Computed values

Crystal & Space group & System & Theory & Remark & Result \\
\hline
monoclinic LaNi$_{6}$Cu$_{6}$ intermetallic & C2/m & - & DFT (LDA) & - & density of states within about 0.4 eV of the Fermi level 0.832 states/eV per atom \\
WRh & - & (110) film, about 8 Å thick ({100} on the underlying cubic axes) & vdW-DF-cx & - & density of states within about 0.2 eV of the Fermi level 1.008 states/eV per atom \\
orthorhombic sodium palladium oxide (Na$_{2}$Pd$_{3}$O$_{4}$) & Immm & neutral vacant oxygen site (Va$_{\mathrm{O}}$), 36-atom cell & evGW@r²SCAN & - & computed widest gap near the Fermi level 1.557 eV; computed gap between filled and empty levels 1.557 eV \\
monoclinic NaAgZnCdIn$_{2}$S$_{6}$ & Pm & - & DFT (LDA) & doubtful: it includes the strain energy of another functional's geometry & formation energy -0.7 eV/atom \\
BaAgSF & P4/nmm & (100) surface, 8.4 Å film & HISS & - & electron affinity 2.0 eV \\
Ca3FeN3 & Cmcm & - & MS1 & - & largest spin moment on one atom 2.168 μB \\
monoclinic Ti$_{7}$FeCo$_{5}$ intermetallic & Cm & - & DFT-PBEsol & - & density 6.774 g/cm³; mean distance to the nearest neighbour 2.460 Å; lattice constant a 8.433 Å; lattice constant b 4.872 Å; lattice constant c 8.640 Å; β of the conventional cell 108.8 ° \\
rhombohedral B$_{5}$P$_{2}$As$_{2}$Sb & R3m & - & hybrid DFT (HSE06) & - & computed widest gap near the Fermi level 0.947 eV; computed gap between filled and empty levels 0.947 eV \\